Within r²SCAN molecular dynamics, the recoil ejection of HfF4 from the surface of rearranged form of fluorinated monoclinic HfO2(-111), with F, then modified (O replaced by 2 F: 4.6 per nm²) (HfF₄ with its shared ligands kicked outward normal to the surface, its Hf bonded to 2 surface F atoms and its F atoms making 2 bonds to surface Hf, Hf 1.26 Å under the uppermost atom, 1.31 nm², 0 K, one run at 4.253 eV recoil) (remark: may be off, as the trajectory didn't conserve energy well) is found to have a kinetic energy of the HfF4 along the normal (at 32.04 fs) of 2.80 eV, a kinetic energy of the HfF4 along the normal (at 71.04 fs) of 1.73 eV, a kinetic energy of the HfF4 along the normal (at 119.04 fs) of 1.04 eV, a kinetic energy of the HfF4 along the normal (at 185.04 fs) of 0.67 eV, a kinetic energy of the HfF4 along the normal (at 263.04 fs) of 0.40 eV and a kinetic energy of the HfF4 along the normal (at 359.03 fs) of 0.29 eV.